Computed values

DFT-PBEsol run on CaPtCu₂ [R3m], on the lattice of CaNiCu2 finished: lowest optical phonon at the zone centre (negative if imaginary) = 86.65 cm⁻¹
rVV10 run on CsScS₂ [P6₃/mmc], -1.5% uniaxial strain along [1-100] finished: lowest optical phonon at the zone centre (negative if imaginary) = 49.26 cm⁻¹
DFT-HSE06 run on Pt₂CuIn [Fm3̄m] finished: lowest optical phonon at the zone centre (negative if imaginary) = 91.92 cm⁻¹
DFT-PBEsol run on Sc₂N [I4₁/amd] finished: lowest optical phonon at the zone centre (negative if imaginary) = 202.5 cm⁻¹